Calculated properties

| Formula | Space group | Functional | Result |
|---|---|---|---|
| monoclinic O12P4Ti | C2/c, #15 | r²SCAN | volume 12.4 Å³/atom |
| orthorhombic LiPaS4Y | Imma, #74 | HSE | calculated band gap 1.59 eV |